[r²SCAN+rVV10] otherwise bare amorphous HfO2 slab carrying 7.5 adsorbed HF per nm², 1.20 nm² cell (remark: a rebuilt layer, which a real surface needn't reach; from a provisional projection; one patch of a glass that a learned potential made): mean ICOHP of the intact Hf–O back bonds before modification, for surface Hf bonded to 1 F of the added atoms = -4.92 eV, ⟨ICOHP⟩ of intact Hf–O backbonds, after modification, surface Hf with 1 added F = -4.61 eV
[r²SCAN+rVV10] otherwise bare amorphous InGaZnO4 slab carrying 3.4 adsorbed HBr per nm², 1.16 nm² cell (remark: a rebuilt layer, which a real surface needn't reach; from a provisional projection; one patch of a glass that a learned potential made): mean ICOHP of the intact Ga–O back bonds before modification, for surface Ga bonded to 1 Br of the added atoms = -6.17 eV, ⟨ICOHP⟩ of intact Ga–O backbonds, after modification, surface Ga with 1 added Br = -5.91 eV
[r²SCAN+rVV10] (10-10) surface of wurtzite ZnO with 3.0 HBr per nm² adsorbed on the bare surface, 1.34 nm² cell (remark: from a provisional projection): mean ICOHP of the intact Zn–O back bonds before modification, for surface Zn bonded to 1 Br of the added atoms = -2.41 eV, ⟨ICOHP⟩ of intact Zn–O backbonds, after modification, surface Zn with 1 added Br = -1.96 eV
[r²SCAN+rVV10] hydroxylated anatase TiO2(001), with 4.7 terminal OH per nm², after replacing 1.6 OH per nm² by F, 1.28 nm² cell (remark: a rebuilt layer, which a real surface needn't reach; from a provisional projection): mean ICOHP of the intact Ti–O back bonds before modification, for surface Ti bonded to 1 F of the added atoms = -4.20 eV, ⟨ICOHP⟩ of intact Ti–O backbonds, after modification, surface Ti with 1 added F = -4.42 eV
[r²SCAN+rVV10] α-cristobalite SiO2(101) featuring 4.9 non-geminal silanols per nm², after Cl-for-OH exchange of 3.7 per nm², 1.63 nm² cell (remark: from a provisional projection): mean ICOHP of the intact Si–O back bonds before modification, for surface Si bonded to 1 Cl of the added atoms = -8.98 eV, ⟨ICOHP⟩ of intact Si–O backbonds, after modification, surface Si with 1 added Cl = -8.88 eV
[r²SCAN+rVV10] initially bare (100)-oriented MgO after a surface uptake of 0.7 × 10¹⁴ HCl/cm², 1.41 nm² cell (remark: from a provisional projection): mean ICOHP of the intact Mg–O back bonds before modification, for surface Mg bonded to 1 Cl of the added atoms = -1.37 eV, ⟨ICOHP⟩ of intact Mg–O backbonds, after modification, surface Mg with 1 added Cl = -1.19 eV
[r²SCAN+rVV10] initially clean bixbyite In2O3(111) after adsorption of 6.8 HF/nm², 1.78 nm² cell (remark: a rebuilt layer, which a real surface needn't reach; from a provisional projection): mean ICOHP of the intact In–O back bonds before modification, for surface In bonded to 2 F of the added atoms = -3.63 eV, ⟨ICOHP⟩ of intact In–O backbonds, after modification, surface In with 2 added F = -3.61 eV
[r²SCAN+rVV10] restructured clean β-Ga2O3(010) after O-to-F exchange of 7.3 O nm⁻² at 2 F per O removed, 1.37 nm² cell (remark: a rebuilt layer, which a real surface needn't reach; from a provisional projection): mean ICOHP of the intact Ga–O back bonds before modification, for surface Ga bonded to 1 F of the added atoms = -4.35 eV, ⟨ICOHP⟩ of intact Ga–O backbonds, after modification, surface Ga with 1 added F = -4.61 eV
[r²SCAN+rVV10] HF/m-ZrO2(-111) at a coverage of 0.8 HF per nm², starting from the clean surface, 1.33 nm² cell (remark: from a provisional projection): mean ICOHP of the intact Zr–O back bonds before modification, for surface Zr bonded to 1 F of the added atoms = -4.45 eV, ⟨ICOHP⟩ of intact Zr–O backbonds, after modification, surface Zr with 1 added F = -3.83 eV